DFT results

## Ti₂NbSb (P4/mmm, no. 123)
DFT-r2SCAN results
mean atomic volume: 18 Å^3/atom